{"compound": "Ga3Al2N3As2", "space_group": "Cm", "method": "hybrid DFT (HSE06)", "calculated band gap [eV]": 0.2}
{"compound": "orthorhombic Pd5AuBi4", "space_group": "Immm", "system": "+1.5% shear strain between [010] and [001]", "method": "DFT (PBEsol)", "calculated band gap [eV]": 0.0}